DFT-r2SCAN run on cubic SrGa (Pm3̄m), wavelength: 633, thickness: 10 finished: smallest eigenvalue of the plasma frequency tensor = 5.79 eV, energy of the lowest plasmon mode = 5.36 eV, spectral width of the transparent region above the lowest plasmon frequency = 0.00 eV, reflectivity at 633 nm = 61 %, negative of the ratio of the real to the imaginary part of the permittivity at 633 nm = 0.52, color coordinate L* = 81
DFT-r2SCAN run on triclinic ScCrSe₂S (P1̄) finished: calculated lowest direct bandgap = 0.30 eV
DFT-HSE06 run on monoclinic lanthanum tantalate (P2₁/c) finished: calculated lowest direct bandgap = 5.17 eV, calculated E_gap with SO coupling = 5.02 eV
DFT-HSE06 run on rhombohedral calcium titanium oxide (R3̄) finished: optical permittivity ε_opt = 4.05, wavenumber of the lowest optical phonon at the Γ point = 188 1/cm, ω_max(Γ) with LO–TO splitting = 782 1/cm, zero-frequency birefringence = 1.10, lowest polar phonon frequency = 225 1/cm; vs experimental value: CaTiO3 (Pnma): electronic permittivity 6 (300 K)
DFT-r2SCAN run on tetragonal BaSiN₂ (I4̄2d) (remark: without LO-TO splitting) finished: ω_max(Γ) = 996 1/cm
HSE06+D3 run on tetragonal Cd₂SeBr₂ (I4̄m2) finished: cell volume per atom = 30.4 Å^3/atom
r2SCAN+rVV10 run on SrLuCuTe3 (Cmcm) finished: calculated Kane energy EP of the lowest direct interband transition = 0.04 eV
DFT-r2SCAN run on orthorhombic sodium hydroxide (Cmcm) finished: static dielectric constant ε0 = 8.4
r2SCAN+rVV10 run on orthorhombic KLuZnTe₃ (Cmcm) finished: total magnetic moment per atom = 0.00 μB/atom
r2SCAN+rVV10 run on monoclinic Li₂₄(PO₃)(PO₄)₇ (Cm) finished: crystal density = 2.51 g/cm^3, energy above the lowest-energy combination of other phases = 16 meV/atom, cohesion energy = 5.04 eV/atom
r2SCAN+rVV10 run on tetragonal BaCu₆P₂ (I4/mmm) finished: crystal density = 6.83 g/cm^3, energy above the lowest-energy combination of other phases = 28 meV/atom, cohesion energy = 4.15 eV/atom, DOS(EF) = 0.46 per eV per atom
DFT-r2SCAN run on tetragonal V₃P (I4̄) finished: total magnetic moment per atom = 0.00 μB/atom
DFT-r2SCAN run on tetragonal VCrSi₄ (P4/mmm) finished: cell volume per atom = 12.1 Å^3/atom
DFT-r2SCAN run on hexagonal Zr₃Nb₂NiBi₃ (P6₃/mcm) finished: cell volume per atom = 20.7 Å^3/atom
DFT-HSE06 run on tetragonal spinel zinc orthotitanate finished: calculated band gap = 4.16 eV; vs experimental value: Zn2TiO4 (cubic inverse spinel, Fd-3m): optical gap 3.56 eV (direct Tauc plot, phase assigned within multiphase powder, diffuse reflectance Tauc plot)
r2SCAN+D4 run on monoclinic LiGe₂As₃ (Cc) finished: formation energy per atom = -0.20 eV/atom